Simulation summary

compound  symmetry  case  method  remark  substitution energy E_sub [eV]
tetragonal MgLa3In12  P4/mmm  barium atom occupying a lanthanum lattice site (BaLa) (site 1 of 2), on 1 of 6 sublattice sites  r2SCAN  -  1.13
orthorhombic Sc2Zn3In3  Pmmm  lutetium atom occupying a scandium lattice site (LuSc), on 1 of 8 sublattice sites  PBEsol  -  0.14
rhombohedral Hf3Zr4TaN8  R-3m  titanium atom occupying a zirconium lattice site (TiZr) (site 1 of 2), on 1 of 8 sublattice sites  r2SCAN+SOC  -  0.34
cubic Ti3AuH3  Pm-3n  antimony atom occupying a gold lattice site (SbAu), on 1 of 4 sublattice sites  r2SCAN+SOC  -  0.24
trigonal Pt2Cu  P3m1  silver atom occupying a platinum lattice site (AgPt) (site 1 of 4), on 1 of 24 sublattice sites  HSE06  -  0.63
trigonal W3MoS5Te3  P3m1  selenium atom occupying a tellurium lattice site (SeTe) (site 1 of 3), on 1 of 9 sublattice sites  rVV10  -  -0.88
tetragonal CaMgY2  P4mm  cadmium atom occupying a calcium lattice site (CdCa), on 1 of 8 sublattice sites  SG4  -  -0.32
tetragonal TaNi6Zn  P4/mmm  niobium atom occupying a tantalum lattice site (NbTa), on 1 of 4 sublattice sites  r2SCAN+rVV10  doubtful: it includes the strain energy of another functional's geometry  0.29
cubic Cu7Zn  Fm-3m  gold atom occupying a zinc lattice site (AuZn), on 1 of 4 sublattice sites  PBEsol  doubtful  0.21
MgAgAs-type ErNiSb  -  silicon atom occupying an antimony lattice site (SiSb), on 1 of 8 sublattice sites  HSE06  doubtful: it includes the strain energy of another functional's geometry  1.45
tetragonal CuIn5  I4/mcm  iron atom occupying a copper lattice site (FeCu), on 1 of 4 sublattice sites  rMS-RPBEl  doubtful: it includes the strain energy of another functional's geometry  0.30
orthorhombic BaSrGe2  Pmc21  lanthanum atom occupying a barium lattice site (LaBa), on 1 of 8 sublattice sites  vdW-DF2  doubtful: it includes the strain energy of another functional's geometry  -0.04